Computed values

Crystal & Symmetry & System & Method & Remark & Result \\
\hline
orthorhombic MgSrF$_{4}$ & Cmc2$_{1}$ & (1 0 0) surface plane, MgSrF4-terminated, with MgSrF4 beneath & DFT-r2SCAN & - & outward relaxation of surface F atoms relative to the slab center 0.04 Å; outward relaxation of surface Sr atoms relative to the slab center -0.16 Å; outward relaxation of surface Mg atoms relative to the slab center -0.07 Å \\
defect chalcopyrite Ga$_{2}$ZnS$_{4}$ & I$\bar{4}$ & V$_\text{S}$ & r²SCAN with HSE06 band edges & further charges may be stable & emission linewidth at 300 K for electron capture by the +2 charge state 0.56 eV \\
Sr2FeTaO6 & P21/c & (10-1) surface, ending in half a plane of O over half a plane of O and O & r²SCAN+U & - & site-projected magnetic moment of the outermost Fe atoms 3.71 μ_B \\
La5Nb2O12 & C2/m & (100) surface, ending in 2 La over 4 O, from the bulk band edges & DFT-HSE06 & The ionisation energy lies outside the usual range, so it may be wrong & VBM depth below vacuum 2.06 eV \\
rhombohedral SnAlSe & R$\bar{3}$m & - & r²SCAN+rVV10 & - & computed monolayer energy gap 0.00 eV \\
orthorhombic Bi$_{3}$LaO$_{4}$I$_{4}$ & Amm2 & - & DFT-HSE06 & - & computed monolayer energy gap 2.53 eV \\
cubic ZnMg$_{3}$S$_{4}$ & P$\bar{4}$3m & Li$_\text{Mg}$ & DFT-HSE06 & - & (-1/+1) level relative to the valence band maximum 0.76 eV; (-1/+1) level's depth below the conduction band minimum 3.34 eV \\
rock-salt MgO & - & migration of the F$_\text{O}$–V$_\text{O}$ pair, triply positive & DFT-r2SCAN & The guest and the vacancy have formal charges of one sign, so they may repel, and be kept together only by the definition; this method missed its lab check & migration energy barrier for 3D percolation 1.60 eV \\
K4GeO4 & P-1 & (101) surface, ending in K over K and 2 O, from the bulk band edges & DFT-r2SCAN & - & E$_{vac}$ − E$_{CBM}$ -0.73 eV \\
α-V$_{2}$O$_{5}$ & - & N$_\text{O}$, site multiplicity 4, Wyckoff letter e, coordinates 0.25 0.57 1.0 & r²SCAN+rVV10 with HSE06 band edges & - & (+2/+3) level relative to the valence band maximum 1.75 eV; (+2/+3) level's depth below the conduction band minimum 1.51 eV \\
triclinic Mo$_{2}$Ag$_{2}$O$_{7}$ & P$\bar{1}$ & C$_\text{O}$, Wyck. 2i, x/a = 0.14, y/b = 0.75, z/c = 0.84 & r²SCAN with HSE06 band edges & - & number of unpaired spins in charge state +4 0.00; number of unpaired spins in charge state +3 1; number of unpaired spins in charge state +1 1; number of unpaired spins in charge state 0 0.00; number of unpaired spins in charge state -1 1; number of unpaired spins in charge state -2 0.00 \\
ordered CdTe0.25Se0.25S0.5 & I-42m & fluorine at the tellurium position, at the defect's most favorable μ limit & r²SCAN+rVV10 with HSE06 band edges & - & defect formation energy ΔH$_{D}$,q (q = +1, E$_{F}$ = E$_{V}$) -0.13 eV; defect formation energy ΔH$_{D}$,q (q = -1, E$_{F}$ = E$_{V}$) 2.76 eV \\
monoclinic Ca$_{6}$K$_{2}$Si$_{4}$O$_{15}$ & P2/c & La$_\text{Ca}$, 4g site at (0.49, 0.23, 0.42) & r²SCAN with HSE06 band edges & further charges may be stable & number of unpaired spins in charge state +1 0.00; number of unpaired spins in charge state 0 1 \\
HgZn3Te4 & Pmn21 & Te on Hg's site & DD-RSH-CAM & further charges may be stable & (+1/+2) level relative to the valence band maximum 0.12 eV; (+1/+2) level's depth below the conduction band minimum 1.92 eV; (0/+1) level relative to the valence band maximum 0.35 eV; (0/+1) level's depth below the conduction band minimum 1.70 eV; (-2/0) level relative to the valence band maximum 1.36 eV; (-2/0) level's depth below the conduction band minimum 0.68 eV \\
Sr2TiMoO6(100) & C2/m & terminated by 2 O over Sr2TiMoO2, from the bulk band edges & r²SCAN+U & - & VBM depth below vacuum 4.81 eV \\
α-Bi$_{2}$O$_{5}$Se & Aem2 & Mg$_\text{Bi}$, 4c position, (x, y, z) = (0.38, 0.25, 0.47), growth chemical potentials minimizing the defect's E$_{form}$ & r²SCAN+rVV10 with HSE06 band edges & further charges may be stable & formation energy with the Fermi level at midgap 0.61 eV \\